Calculated properties

ωB97M-V/SMD//B3LYP-D4 predicts that the second transition state in the aqueous cleavage of the Si-Sb bond of SiF3-SbH2 (a cluster model of antimony-doped silicon) by OH⁻ (3 further explicit waters, etchant at 1 mol/L, associative path; at this point: Si-Sb breaks) has a Wiberg bond index of the Si–Sb bond to the leaving group of 0.18, an IAO charge on the central Si atom of 2.05 e and a charge of the departing Sb atom in the intrinsic atomic orbital basis of -0.54 e.
ωB97M-V/SMD//B3LYP-D4 gives the first transition state in the aqueous oxidation of the Si-Sb bond of Si(OH)3-SbH2 (a cluster model of antimony-doped silicon) by HO2⁻ (3 further explicit waters, etchant at 1 mol/L, multistep oxidation; at this point: Si-O forms) a Wiberg bond index of the Si–Sb bond to the leaving group of 0.87, an IAO charge on the central Si atom of 1.52 e, a charge of the departing Sb atom in the intrinsic atomic orbital basis of 0.07 e and a Wiberg bond index of the forming Si–O bond of 0.22.